DFT results

We ran DFT-r2SCAN on cubic GaCoV6 (Pm-3) and found that its rigidity modulus is 96 GPa and its E-modulus is 250 GPa.
When orthorhombic TaLu3O7 (C222_1) is calculated with DFT-r2SCAN, the a-axis lattice thermal conductivity at 300 K (r2SCAN, phonon BTE) is 1.81 W/(m K), the κL along b at 300 K (r2SCAN, phonon BTE) is 2.00 W/(m K), the lattice thermal conductivity along [001] at 300 K obtained by solving the BTE with r2SCAN force constants is 2.65 W/(m K), the Λ50 at 300 K (phonon BTE, r2SCAN) is 18.0 nm, the r2SCAN-BTE orientationally averaged lattice thermal conductivity at 300 K in the isotopically pure limit is 2.15 W/(m K) and the Γ_4ph/Γ_total of heat-carrying phonons at 300 K (r2SCAN, BTE) is 14.7 %.
When tetragonal SnGaCuTe4 (I-4) (temperature: 300) is calculated with DFT-r2SCAN, the lattice contribution to the thermal conductivity at 300 K, maximized over direction (Boltzmann equation, r2SCAN functional) is 4.06 W/(m K), the r2SCAN-BTE orientationally averaged lattice thermal conductivity at 300 K in the isotopically pure limit is 4.01 W/(m K), the Γ_4ph/Γ_total of heat-carrying phonons at 300 K (r2SCAN, BTE) is 9.8 %, the Λ50 at 300 K (phonon BTE, r2SCAN) is 75.1 nm, the a-axis lattice thermal conductivity at 300 K (r2SCAN, phonon BTE) is 3.86 W/(m K) and the κL along b at 300 K (r2SCAN, phonon BTE) is 3.86 W/(m K).
We ran DFT-HSE06 on CuScTe2 (P3m1) and found that its computed Eg^dir is 1.48 eV.
Measurements on CaAl2O4 (P21/c) find a density of 2.98 g/cm³ (printed as relative density). We ran DFT-r2SCAN on tetragonal monocalcium aluminate (I-4) and found that its density is 2.75 g/cm³, its formation energy with respect to competing phases is 77 meV/atom and its E_coh per atom is 6.20 eV atom⁻¹.
We ran r2SCAN+U, quasi-harmonic to first order on 3R-copper scandium oxide and found that its c-axis thermal expansion coefficient at 300 K (r2SCAN+U) is 0.1 ppm/K.
When orthorhombic MoWS4 (Pmmn) (temperature: 300) is calculated with r2SCAN+rVV10, the lattice thermal conductivity along [001] at 300 K obtained by solving the BTE with r2SCAN force constants is 73.20 W/(m K).
When monoclinic ZnHg2Tl2S4 (C2/c) is calculated with r2SCAN+rVV10, the net magnetization is 0.00 μB per atom.
We ran DFT-r2SCAN on tetragonal CrAl2O6 (P4_2/mnm) (ISPIN = 1) and found that its ΔEf is -2.42 eV atom⁻¹.
When tetragonal CrGeRuO6 (P4_2nm) (temperature: 300) is calculated with Boltzmann equation in r2SCAN+U, the r2SCAN+U BTE mode-averaged phonon linewidth normalized by frequency at 300 K is 0.86 % and the coherence fraction κC/κL at 300 K (r2SCAN+U, BTE) is 1.39 %.
We ran r2SCAN+rVV10 on rhombohedral CaNa2Si4 (R-3m) and found that its volume is 24.2 Å³ per atom.
We ran DFT-r2SCAN on the orthorhombic Y2Te3S2 (010) surface (Cmcm) and found that its electron work function is 4.54 eV.
When rhombohedral Ti2CO (R-3m) (spin-orbit: if heavy) is calculated with DFT-r2SCAN, the 300 K resistivity of 8-nm-wide square nanowires from r2SCAN, corrected for spin-orbit interaction where applicable is 19.2 μΩ·cm.
When the trigonal SnIn2 (01-12) surface (P-3m1) is calculated with r2SCAN+rVV10, the electron work function is 4.00 eV.
We ran DD-RSH-CAM with spin-orbit coupling on monoclinic Cs4Te2Se3S (Pm) and found that its computed lowest direct band-to-band transition energy minus band gap in DD-RSH-CAM is 0.01 eV.
When cubic PbK3RbGe3 (P-43n) is calculated with DFT-r2SCAN, the ΔEf is -0.30 eV atom⁻¹.